Calculations on the reaction C4H3S* + H2 → thiophene + H* at a full inhibitor layer of thiophene (bound by thiophene → C4H3S* + ½ H2; 3.9 per nm²) on clean TiN(100) surface (1.78 nm² cell, gas at 10 Pa) with transition-state theory on r2SCAN+rVV10 (remark: this method missed its lab check on layers' densities and losses) yield an Arrhenius activation energy E_a with the adsorbed state as initial state, T = 250 °C of 0.56 eV, a lg(A/s⁻¹) for the forward reaction of the adsorbed reactant, T = 250 °C of 11.8, a log10[k(250 °C)/s⁻¹] for the adsorbed precursor state reacting of 6.4, a common logarithm of the rate coefficient for the reverse process (per second) at 250 °C of 7.3 and a log10 of the reaction probability at 250 °C of -7.2. Calculations on H2 adsorbed on O-Ru(C6H6)(chd·H)*-modified a-HfO2 (6.7 OH per square nanometre), the chemisorbed product of O-H* + Ru(C6H6)(chd) → O-Ru(C6H6)(chd·H)* (1.19 nm² cell) with transition-state theory on optB88-vdW//r2SCAN+rVV10 (remark: not checked against measurements; one patch of a glass that a learned potential made) yield an Arrhenius activation energy for molecular desorption (250 °C) of 0.07 eV, a log10 k_des (k_des in s⁻¹) for desorption of the intact molecule at 150 °C of 12.0, a log10 k_des (k_des in s⁻¹) for desorption of the intact molecule at 250 °C of 12.1, a log10 k_des (k_des in s⁻¹) for desorption of the intact molecule at 350 °C of 12.2 and a log10 k_des (k_des in s⁻¹) for desorption of the intact molecule at 450 °C of 12.3.